{"formula": "germanium substituted for aluminum at the (112)[1-10] symmetrical tilt grain boundary in theta-CuAl2", "case": "one solute atom per 0.83 nm²", "xc": "DFT-PBEsol", "remark": "not checked against measurements; the fracture surfaces are metastable", "Rice-Wang change in cleavage work per impurity atom (negative when embrittling), impurity left in place on cleavage [eV]": -0.43}
{"formula": "Mo_Ni at the (011) twin boundary of MnP-type NiSi", "case": "one solute atom per 0.66 nm²", "xc": "RPBE", "remark": "not checked against measurements", "change in ideal work of separation per segregant atom, Rice-Wang thermodynamic model, segregant at its most favourable site on either fracture surface (negative if embrittling) [eV]": -0.03}
{"formula": "tetragonal MoSi2(110) ∥ 3C-SiC(111) (Si-terminated) coincidence interface with Al on an Si site", "case": "one solute atom per 0.71 nm², matched at 4:9 surface cells, rotated by 0.1°, SiC strained by -2% and -2.3%", "xc": "RPBE", "remark": "the same calculation in r2SCAN missed its lab check; an idealized interface, with no sites tried inside the SiC; includes a transfer of charge that parted faces wouldn't have", "effect of solute on work of separation, per solute atom, Rice-Wang (positive = cohesion-enhancing, negative = embrittling), SiC-side fracture surface carrying the solute [eV]": -0.27}
{"formula": "Ru at the coincidence interface of Rh(111) with N-terminated WC-type TaN(0001)", "case": "one solute atom per 1.00 nm², matched at 16:13 surface cells, rotated by 13.9°, TaN strained by 1.5% and 1.5%", "xc": "DFT-PBEsol", "remark": "the same calculation in r2SCAN missed its lab check; an idealized interface, with no sites tried inside the TaN; the fracture surfaces are metastable", "Rice-Wang change in work of separation per solute atom, solute on the Rh fracture surface (negative if embrittling) [eV]": 0.00}